Calculated properties

Calculations on a (110)-oriented surface of MgLaAgIn (#216) (10.3 Å film) with r2SCAN (remark: doubtful) yield a density of states within about 0.2 eV of the Fermi level of 0.605 states/eV per atom. Calculations on substitutional selenium on the oxygen site (site 2 of 2) in six-layer hexagonal BaRuO3 (1 in 18) with optB86b-vdW (remark: doubtful: it includes the strain energy of another functional's geometry) yield a substitution energy of 4.3 eV.